First-principles data

1. Y2Re3Ru (P63/mmc): r²SCAN magnetic moment 0.00 μB/atom
2. trigonal Ti$_{2}$SeS$_{3}$ (P-3m1): r²SCAN magnetic moment 0.00 μB/atom
3. MgPtS3 (R-3): r2SCAN+rVV10 magnetic moment 0.00 μB/atom
4. rhombohedral LiInAlGeSb (R3m): r2SCAN+rVV10 magnetic moment 0.00 μB/atom
5. tetragonal Si$_{7}$S$_{4}$ (I-42m): r²SCAN magnetic moment 0.00 μB/atom
6. trigonal CsSnSb (P3m1): r²SCAN magnetic moment 0.00 μB/atom
7. tetragonal HfPd$_{2}$Ag$_{3}$ (P4/mmm): r²SCAN magnetic moment 0.00 μB/atom
8. Mg4CuAg3Sb4 (Cc): r²SCAN magnetic moment 0.00 μB/atom